Simulation summary

When triclinic MgV6O15 [No. 1] is calculated with r2SCAN+U, the states at the Fermi level is 0.046 per eV per atom.

When orthorhombic Ba2AgSb3 [No. 69] is calculated with r2SCAN+rVV10, the states at the Fermi level is 0.30 per eV per atom.